{"compound": "Mn6Zn2CN", "space_group": "No. 225", "method": "r2SCAN", "remark": "doubtful: two programs disagree under PBEsol", "volume [Å³/atom]": 12.6}
{"compound": "NaBiS2", "space_group": "I41/amd", "method": "PBEsol", "remark": "doubtful", "mean electronic relative permittivity": 17.38, "long-wavelength refractive index (mean over directions)": 4.169}
{"compound": "MgY3O", "space_group": "No. 221", "method": "PBEsol", "density of states within about 0.4 eV of the Fermi level [states/eV per atom]": 0.728, "shear modulus (Hill average) [GPa]": 50.53, "Young's modulus (Hill average) [GPa]": 123.3, "highest zone-centre vibration of the computed cell [cm⁻¹]": 370.4, "Poisson's ratio (Hill average)": 0.220, "longitudinal speed of sound in a polycrystal [km/s]": 5.487}
{"compound": "SrHOI", "space_group": "No. 186", "method": "HSE06+BSE", "refractive index at 589 nm with excitons": 2.007}
{"compound": "GdY3O4F4", "space_group": "No. 8", "method": "PBEsol", "longitudinal speed of sound in a polycrystal [km/s]": 6.201, "transverse speed of sound in a polycrystal [km/s]": 3.320, "elastic Debye temperature [K]": 468.6}
{"compound": "In2PBi", "space_group": "No. 122", "method": "PBEsol", "volume [Å³/atom]": 30.9}
{"compound": "Zn6SeO5", "space_group": "No. 157", "method": "DD-RSH-CAM", "theoretical band gap [eV]": 3.21}
{"compound": "tantalum(IV) sulfide", "space_group": "No. 166", "method": "LDA", "density of states within about 0.2 eV of the Fermi level [states/eV per atom]": 0.476, "mean Fermi velocity [10⁵ m/s]": 5.453}